1. methylated amorphous SiO2 with 2.8 Si-CH3/nm² and 1.4 OH/nm² (model of SiOCH), reaction [C2H3O2]* + Ru(dmbd)(CO)3 → [C2H3O2]Ru(dmbd)(CO)2* + CO (Ru(dmbd)(CO)3 = tricarbonyl(2,3-dimethylbutadiene)ruthenium) at a full inhibitor layer of acetic acid (bound by AcOH + OH* → C2H3O2* + H2O; 0.7 per nm²), lateral cell area 1.45 nm², under 10 Pa of gas: transition-state theory on rev-vdW-DF2//r2SCAN+rVV10 (remark: not checked against measurements; from a constrained structure, not a true saddle; one patch of a glass that a learned potential made; the slab may have a lower form; with estimated vibrations) log10 of the net rate per site in s⁻¹, ignoring competing reactions (150 °C) -19.2, log10 of the net rate per site in s⁻¹, ignoring competing reactions (250 °C) -16.0, log10 of the net rate per site in s⁻¹, ignoring competing reactions (350 °C) -13.9